First-principles data

When tetragonal NiCu4 in I4/mmm is calculated with r2SCAN meta-GGA, the site moments (Ni) is 0.06 μB.

We ran r2SCAN+rVV10 on monoclinic UTi3S8 in C2/m and found that its site moments (U) is 1.51 μB.